Eu3Rh8B6 (Fmmm) | r2SCAN meta-GGA | ρ_calc: 9.58 g/cm³ | energy above the convex hull of competing phases: -3 meV/atom | cohesive energy per atom: 5.83 eV/atom | electronic DOS g(E_F): 0.53 per eV per atom
orthorhombic cadmium diphosphide | r2SCAN meta-GGA | ρ_calc: 4.12 g/cm³ | energy above the convex hull of competing phases: -45 meV/atom | cohesive energy per atom: 2.82 eV/atom; vs expt.: density = 4.18 g/cm³ (α, single crystal, X-ray)
Ba2MnF6 (Fm-3m) | DFT (PBE) | ρ_calc: 5.09 g/cm³ | energy above the convex hull of competing phases: 145 meV/atom | cohesive energy per atom: 4.85 eV/atom
Sr2CaAl3Si3 (P-62m) | r2SCAN meta-GGA | ρ_calc: 2.91 g/cm³ | energy above the convex hull of competing phases: 7 meV/atom | cohesive energy per atom: 3.84 eV/atom | electronic DOS g(E_F): 0.38 per eV per atom
LaGdSb (I4/mmm) | r2SCAN meta-GGA | ρ_calc: 7.26 g/cm³ | energy above the convex hull of competing phases: -35 meV/atom | cohesive energy per atom: 4.58 eV/atom | electronic DOS g(E_F): 0.61 per eV per atom
OsGa3 (P42/mnm) | DFT (PBE) | ρ_calc: 9.04 g/cm³ | energy above the convex hull of competing phases: -144 meV/atom | cohesive energy per atom: 4.32 eV/atom
Na2CoO3 (C2/m) | r2SCAN meta-GGA | ρ_calc: 4.24 g/cm³ | cohesive energy per atom: 4.03 eV/atom
TaPdAl (P-62c) | r2SCAN meta-GGA | ρ_calc: 10.90 g/cm³ | cohesive energy per atom: 5.61 eV/atom | electronic DOS g(E_F): 0.30 per eV per atom